Calculated properties

Task: estimate the r²SCAN+rVV10 result for CrCsO3Cl [P2_1/c].
Answer: crystal density 3.44 g/cm3, E_compound − E_competing phases 12 meV/atom and cohesive energy of the solid 4.32 eV/atom

Q: What does DFT-LDA give for ilmenite-type NaNbO3 [R-3]?
A: The crystal density is 4.45 g/cm3 and the E_compound − E_competing phases is 15 meV/atom.
In experiments on NaNbO3 (orthorhombic, Pbcm), the density is 4.55 g/cm³.

Task: estimate the r2SCAN meta-GGA result for Zr32IrTe31 (zirconium iridium telluride) [Cm].
Answer: crystal density 7.42 g/cm3, E_compound − E_competing phases 55 meV/atom, cohesive energy of the solid 5.04 eV/atom and Fermi-level density of states 0.36 per eV per atom

Q: What does r²SCAN+rVV10 give for ScVSi [P4/nmm]?
A: The crystal density is 4.17 g/cm3, the E_compound − E_competing phases is 7 meV/atom, the cohesive energy of the solid is 5.35 eV/atom and the Fermi-level density of states is 0.50 per eV per atom.

Q: What does r²SCAN+rVV10 give for Nb5Pd2 [Fmmm]?
A: The crystal density is 9.56 g/cm3, the E_compound − E_competing phases is 13 meV/atom, the cohesive energy of the solid is 6.31 eV/atom and the Fermi-level density of states is 0.76 per eV per atom.

Q: What does r²SCAN+rVV10 give for YSbSe3 [Pnma]?
A: The crystal density is 5.73 g/cm3, the E_compound − E_competing phases is 54 meV/atom and the cohesive energy of the solid is 4.24 eV/atom.

Task: estimate the r2SCAN meta-GGA result for DyPt3Si2 (dysprosium platinum silicide) [Imma].
Answer: crystal density 13.29 g/cm3, E_compound − E_competing phases 174 meV/atom and Fermi-level density of states 0.40 per eV per atom

Q: What does DFT (PBEsol) give for Ti3C2As [P6_3/mmc]?
A: The crystal density is 5.65 g/cm3, the E_compound − E_competing phases is -12 meV/atom and the Fermi-level density of states is 0.59 per eV per atom.

Q: What does r2SCAN meta-GGA give for LiSc3Te4 (lithium scandium telluride) [I4/mmm]?
A: The crystal density is 5.32 g/cm3, the E_compound − E_competing phases is 46 meV/atom, the cohesive energy of the solid is 4.17 eV/atom and the Fermi-level density of states is 0.53 per eV per atom.

Q: What does r²SCAN+U give for FeVO4 [Cmcm]?
A: The crystal density is 3.96 g/cm3 and the E_compound − E_competing phases is 4 meV/atom.
Experiment gives FeVO4 (P-1) a density of 3.68 g/cm³.

Task: estimate the r2SCAN meta-GGA result for ZnIn2SnAs4 (zinc indium tin arsenide) [I-42m].
Answer: crystal density 5.51 g/cm3, E_compound − E_competing phases 7 meV/atom and cohesive energy of the solid 2.95 eV/atom

Q: What does r²SCAN+rVV10 give for Ga3W(NO2)4(NO3)16 [P1]?
A: The crystal density is 2.68 g/cm3, the E_compound − E_competing phases is 53 meV/atom and the cohesive energy of the solid is 3.87 eV/atom.

Task: estimate the r²SCAN+rVV10 result for Ag2CdSiTe3S [Cm].
Answer: crystal density 5.64 g/cm3, E_compound − E_competing phases 63 meV/atom and cohesive energy of the solid 3.14 eV/atom

Q: What does r2SCAN meta-GGA give for Ti4Ta2C5 [C2/m]?
A: The crystal density is 8.09 g/cm3, the E_compound − E_competing phases is -25 meV/atom, the cohesive energy of the solid is 7.57 eV/atom and the Fermi-level density of states is 0.32 per eV per atom.

Q: What does r2SCAN meta-GGA give for Cu3Nb2O8 (copper niobium oxide) [P-1]?
A: The crystal density is 5.59 g/cm3, the E_compound − E_competing phases is 28 meV/atom and the cohesive energy of the solid is 5.52 eV/atom.

Task: estimate the r2SCAN meta-GGA result for ordered ZnTe0.5S0.5 [I-42d].
Answer: crystal density 5.09 g/cm3, E_compound − E_competing phases 39 meV/atom and cohesive energy of the solid 2.78 eV/atom